Calculated properties

At the PBEsol level, tetragonal KMgYN2 in No. 115 shows a lowest optical phonon at the zone centre (negative if imaginary) of 44.42 cm⁻¹, a mean electronic relative permittivity of 4.908 and a long-wavelength refractive index (mean over directions) of 2.215.

According to PET-MAD-S 1.6 (machine-learned potential), monoclinic Cd2ZnTe3 in No. 8 has a lowest optical phonon at the zone centre (negative if imaginary) of 27.57 cm⁻¹.

At the PBEsol level, hcp cadmium metal shows a lowest optical phonon at the zone centre (negative if imaginary) of 36.45 cm⁻¹.

At the r²SCAN level, cubic ordered Al0.25Ga0.75P in No. 215 (using the AlIn3P4 cell parameters) shows a lowest optical phonon at the zone centre (negative if imaginary) of 108.9 cm⁻¹.

At the SevenNet-0 (machine-learned potential) level, SiGe in R-3m shows a lowest optical phonon at the zone centre (negative if imaginary) of 93.69 cm⁻¹.

According to MACE-MPA-0 (machine-learned potential), ScInO3 in R3c (+0.5% biaxial strain in the (10-10) plane) has a lowest optical phonon at the zone centre (negative if imaginary) of 133.3 cm⁻¹.

At the PBEsol level, monoclinic Y3Sc2InN6 in No. 10 shows a lowest optical phonon at the zone centre (negative if imaginary) of 91.38 cm⁻¹.

According to PBE, A15 Ti3Ir in No. 223 (uniaxial strain ε = -2.4% along [111]) has a lowest optical phonon at the zone centre (negative if imaginary) of 116.7 cm⁻¹.

At the PBE level, zinc-blende AlAs in F-43m (+2.4% uniaxial strain along [001], other dimensions held) shows a lowest optical phonon at the zone centre (negative if imaginary) of 335.9 cm⁻¹, a mean electronic relative permittivity of 9.738 and a long-wavelength refractive index (mean over directions) of 3.121. Experimentally, unstrained AlAs (F-43m) has a refractive index of 3.2 (300 K). Experimentally, unstrained AlAs (zinc-blende, F-43m) has an electronic permittivity of 8.2.

According to EAM (force field), PdCo3 in Pm-3m (on the lattice of PdCu3) has a lowest optical phonon at the zone centre (negative if imaginary) of 154.8 cm⁻¹.

According to rigid-ion Morse (force field), ZnO (zinc(II) oxide) has a lowest optical phonon at the zone centre (negative if imaginary) of 111.1 cm⁻¹.

At the LDA level, tetragonal SnPbO2 in No. 99 shows a lowest optical phonon at the zone centre (negative if imaginary) of 101.4 cm⁻¹.

According to PBEsol, trigonal Rb4PtPdC4 in No. 164 (biaxial ε∥ = +1.5%, (0001) plane) has a lowest optical phonon at the zone centre (negative if imaginary) of 34.34 cm⁻¹.

At the PET-OMat-S (machine-learned potential) level, orthorhombic InSbPAs in No. 25 shows a lowest optical phonon at the zone centre (negative if imaginary) of 54.47 cm⁻¹.

At the SevenNet-0 (machine-learned potential) level, monoclinic Ge6S5Se in No. 10 shows a lowest optical phonon at the zone centre (negative if imaginary) of -147.8 cm⁻¹.

According to LDA, hexagonal PbZnS2 in No. 187 has a lowest optical phonon at the zone centre (negative if imaginary) of -106.6 cm⁻¹.

According to PBEsol, trigonal Zn6SeS2Te3 in No. 157 has a lowest optical phonon at the zone centre (negative if imaginary) of 47.05 cm⁻¹.

At the CHGNet 0.3.0 (machine-learned potential) level, WMo in Cmmm (+0.8% biaxial strain in the (100) plane) shows a lowest optical phonon at the zone centre (negative if imaginary) of 80.63 cm⁻¹.

At the PBE level, Ruddlesden-Popper barium orthoplumbate (strained +1.8% in shear between [001] and [110]) shows a lowest optical phonon at the zone centre (negative if imaginary) of 59.44 cm⁻¹, a mean electronic relative permittivity of 5.188 and a long-wavelength refractive index (mean over directions) of 2.278.

At the SevenNet-0 (machine-learned potential) level, GeSi2N4 in Imma (+1.6% biaxial strain in the (001) plane, other dimensions held) shows a lowest optical phonon at the zone centre (negative if imaginary) of 153.0 cm⁻¹.

According to PBE+D3(BJ), Ti2CO2 in I-4m2 has a lowest optical phonon at the zone centre (negative if imaginary) of 166.1 cm⁻¹.

At the MACE-MPA-0 (machine-learned potential) level, tetragonal ordered Sn0.5Ge0.25Si0.25 in No. 115 (biaxial ε∥ = +1%, (001) plane) shows a lowest optical phonon at the zone centre (negative if imaginary) of 66.22 cm⁻¹.

At the PET-OMat-S (machine-learned potential) level, tetragonal Mn3Co3Pt2 in No. 99 (remark: not the ground state) shows a lowest optical phonon at the zone centre (negative if imaginary) of 90.31 cm⁻¹.

At the EAM (force field) level, monoclinic Fe2CoPdNi4 in No. 12 shows a lowest optical phonon at the zone centre (negative if imaginary) of 97.85 cm⁻¹.